Simulation summary

TiAuZnGa [#47]; vdW-DF; density of states within about 0.2 eV of the Fermi energy 0.684 states/eV per atom; Fermi-surface average of v_F 3.975 10⁵ m/s
Mn₂PtGe [#123], -3.6% uniaxial strain along [100]; PBEsol+DMFT; highest long-lived on-site d-electron moment in the paramagnetic (PM) phase 3.510 μB; max. instantaneous d moment 3.674 μB
Ge₃ScGaTe₆ [#160]; DFT (LDA); density of states within about 0.4 eV of the Fermi energy 0.348 states/eV per atom
CaAlSbO [#186]; SOGGA11 (remark: without LO-TO splitting); highest optical phonon frequency at Γ 769 cm⁻¹